CCSD(T)//ωB97X-D3(BJ) gives electron-impact cracking of SiCl2(OH2) gas to SiCl2⁺ + H2O + 2e⁻ (remark: not checked against measurements) a thermodynamic threshold (T = 0 K) of 10.03 eV.
r2SCAN-D4//ωB97X-D3(BJ) gives the CH2F⁻ + I dissociation channel of electron attachment to an isolated CH2FI molecule (remark: not checked against measurements) a thermodynamic threshold (T = 0 K) of 2.16 eV.
B2GP-PLYP-D3(BJ)//ωB97X-D3(BJ) gives the gas-phase ion-pair formation e⁻ + C6F14 → n-C4F9⁺ + C2F5⁻ + e⁻ (parent molecule: perfluorohexane) (remark: not checked against measurements) a thermodynamic threshold (T = 0 K) of 10.74 eV.
PBE0-D3(BJ)//ωB97X-D3(BJ) predicts that the gas-phase dissociative ionization e⁻ + MoF5(NHtBu) → MoF5 + NHtBu⁺ (rearranged) + 2 e⁻ (remark: not checked against measurements) has a thermodynamic threshold (T = 0 K) of 7.04 eV.
CCSD(T)//ωB97X-D3(BJ) gives the SrI⁻ + I dissociation channel of electron attachment to an isolated SrI2 molecule (remark: not checked against measurements) a thermodynamic threshold (T = 0 K) of 2.24 eV.
ωB97M-V//ωB97X-D3(BJ) predicts that the gas-phase dissociative ionization e⁻ + MoCl4I → MoCl3I⁺ + Cl + 2 e⁻ (remark: not checked against measurements) has a thermodynamic threshold (T = 0 K) of 10.44 eV.
ωB97M-V//ωB97X-D3(BJ) predicts that the gas-phase dissociative ionization e⁻ + Si(nPr)F2 → Si(nPr)F⁺ + F + 2 e⁻ (remark: not checked against measurements) has a thermodynamic threshold (T = 0 K) of 13.33 eV.
PBE0-D3(BJ)//ωB97X-D3(BJ) predicts that the gas-phase dissociative electron attachment e⁻ + IrCp(PH3) → IrCp⁻ + PH3 (remark: not checked against measurements) has a thermodynamic threshold (T = 0 K) of 1.36 eV.